Computed values

DD-PBE0 on HSE06 geometries predicts that the fluorine–arsenic complex (F_{C}–As_{Si}) in 4H-SiC (4H polytype, charge +1, spin 1/2, on the hexagonal site of Si and the quasi-cubic site of C, about C1 symmetry, nucleus: Si with 4 C at 1.88 to 1.90 Å, 3.11 Å from the atom with the most spin) (remark: the isotropic part lacks core polarization) has an isotropic ²⁹Si hyperfine coupling a of -26.9 MHz and an axial ²⁹Si hyperfine coupling b (A∥ = a + 2b) of -2.00 MHz.